First-principles data

Compound, System, Functional, Remark, log10 of the Mo(110)/SiO2 uptake rate ratio at 150 °C, log10 of the Mo(110)/SiO2 uptake rate ratio at 250 °C, log10 of the Mo(110)/SiO2 uptake rate ratio at 350 °C
"pair of bare Mo(110) and, as its reference, amorphous SiO2 with 4.1 OH/nm²", "initial uptake of bis(tert-butylimido)bis(dimethylamido)molybdenum after the inhibitor pyridine (100 Pa; a full layer wherever it stays), 10 Pa precursor partial pressure", transition-state theory on rev-vdW-DF2//r2SCAN+rVV10 (no better than guessing on published processes), "this method missed its lab check on sticking probabilities; first steps on ideal surfaces, not a film's selectivity; one patch of a glass that a learned potential made; the slab has a lower form; this approach missed its lab check on selectivity; uptake on Mo(110) may be too low; uptake on SiO2 may be too high", -57.1, -48.3, -42.4